r²SCAN+rVV10 gives a (11-20)-oriented As1 Br1 Zn2 surface in R3m (film 8.1 angstroms in thickness) an electron affinity of 3.88 eV.
DFT-LDA predicts that a two-dimensional crystal of In2 S3 in R-3m (3-layer slab) has an electron affinity of 6.19 eV.
DFT (PBEsol) gives a (110)-oriented Cs1 H6 K1 Mn1 surface in F-43m (film 9.0 angstroms in thickness) an electron affinity of 3.27 eV.
HSE06@PBE gives a two-dimensional crystal of beta-GaS (3-layer slab) an electron affinity of 3.72 eV.
DFT (PBE) gives a (100)-oriented ordered InP0.5As0.5 surface in Pmn2_1 (film 6.4 angstroms in thickness) an electron affinity of 4.44 eV.
HSE06@PBE gives a (100)-oriented t-HfO2 surface (film 3.6 angstroms in thickness) an electron affinity of 1.72 eV. In the lab, HfO2 (phase not stated) shows an electron affinity of 2.7 eV.
DFT-LDA gives the (11-20) surface of CdGeO3 in R-3c (5.3 Å film) an electron affinity of 5.22 eV.
HSE06@PBE predicts that a two-dimensional crystal of Ga1 S1 Se1 Tl1 in P3m1 (2-layer slab) (remark: doubtful) has an electron affinity of 4.55 eV.
revPBE predicts that a two-dimensional crystal of Mo3 S1 Se3 Te2 (remark: doubtful) has an electron affinity of 3.70 eV.
PBE+D4 predicts that a two-dimensional crystal of ordered InTe0.25S0.25Se0.5 in Cm (2-layer slab) (remark: doubtful) has an electron affinity of 4.99 eV.
r2SCAN meta-GGA gives a (10-10)-oriented wurtzite MgTe surface (film 12.0 angstroms in thickness) an electron affinity of 3.10 eV.
DFT (PBE) predicts that the (11-20) surface of AgGaO2 in P3m1 (6.2 Å film) has an electron affinity of 5.10 eV.
HSE06@PBE gives a two-dimensional crystal of Sb2 Se3 in Pnma (1-layer) an electron affinity of 4.12 eV. As measured, Sb2 Se3 (Pnma) has an electron affinity of 4.15 eV.
PBE+D3(BJ) predicts that Ge substituting for C in a sheet of C (1 in 32) has an electron affinity of 4.17 eV.
HSE06 hybrid DFT gives a (010)-oriented Ge3 S1 Te2 surface in Cm (film 8.1 angstroms in thickness) an electron affinity of 3.91 eV.
DFT (PBE) gives a (11-20)-oriented Al1 In1 O4 Zn1 surface in R3m (film 8.2 angstroms in thickness) an electron affinity of 4.40 eV.